Calculated properties

r²SCAN gives an O atom (bonded to 2 In and 2 Ga; 3.29 Å from the defect) at an O vacancy with one H 3.2 Å away (charge -1; as H on metal; the missing O was bonded to 3 In and 1 Ga; the metals nearest to the vacant site are Ga at 1.7 Å, In at 1.8 Å, In at 2.5 Å, Ga at 3.6 Å and Ga at 3.7 Å) in amorphous In-Ga-O with In:Ga = 1:1 (remark: such values missed their lab check; a learned potential made the glass; metals trap two of the electrons, and in HSE06 such forms are almost never as stable as charge +1) a C_Q(¹⁷O) of 2.50 MHz and a quadrupolar asymmetry parameter η_Q of 0.24.

HSE06-D3(BJ)//r2SCAN+rVV10 predicts that the etch step (*O)2SiF2 + HCl(g) + NH3(g) → (*O)SiClF2 + *OH + NH3(g) (HCl breaking the Si-O back bond, with NH3 as the proton's relay; once the site has reacted with 1 HF) on α-cristobalite SiO2(101) with 4.9 single silanols per nm² (1.63 nm² cell) (remark: r2SCAN+rVV10 missed its lab check on barriers; a higher saddle may lie on the way; a proton is already shared or passed in the adsorbed state; the saddle covers only a later part of the step) has an activation energy E_a with respect to the adsorbed reactant state of 1.45 eV.